## Cr3TiTe8 (#166), two-dimensional crystal, thickness 1 layer
r2SCAN+rVV10 results
mean distance to the nearest neighbour: 2.718 Å
height between the outermost atoms: 3.427 Å
lattice constant a: 7.379 Å

## Ga2BAs3 (#119), (1 0 0) face, 9.4 Å thick
DFT-r2SCAN results
mean distance to the nearest neighbour: 2.260 Å
distance between the film's outermost nuclei: 8.275 Å
shortest distance between two atoms: 2.035 Å

## MnGeS4 (C2/m), sheet, 2 layers
r2SCAN+rVV10 results
mean distance to the nearest neighbour: 2.355 Å
height between the outermost atoms: 8.483 Å
mean spacing of the layers: 5.779 Å

## Sc6SiS5 (C2/m), (010) surface, 11.0 Å film
DFT-r2SCAN results
mean distance to the nearest neighbour: 2.571 Å
distance between the film's outermost nuclei: 9.431 Å
shortest distance between two atoms: 2.488 Å